First-principles data

crystal	space group	case	method	result
MoAl	Pmma	-	PET-OMAD-S (machine-learned potential)	volume 14.9 Å^3/atom
B5P3AsSb	R3m	shear strain of +1.8% between the [1-100] and [0001] directions	HSE06	calculated Eg^dir 2.471 eV; strain energy per atom 1.691 meV atom⁻¹; tangential stress 2.271 GPa
ordered CuZn0.5Cd0.5VO4	C2/m	-	r2SCAN-L	harmonic mean of the directional hole effective masses 1.770 m_e
CdSn2O2Br2	C2/m	-	r2SCAN+rVV10	enthalpy of formation -1.31 eV atom⁻¹